Computed values

DFT (r2SCAN) predicts that LiFeO3 [Pnna] (remark: not the ground state) has a lattice parameter a of 4.776 Å, a cell parameter along the b axis of 4.743 Å, a length of lattice vector c of 7.885 Å, a calculated density of 4.120 g/cm³, a nearest-neighbor distance averaged over all atoms of 1.837 Å and a smallest interatomic separation of 1.810 Å. DFT (r2SCAN) predicts that Ba4BiSe2 [I41/amd] has a lattice parameter a of 10.68 Å and a length of lattice vector c of 10.46 Å.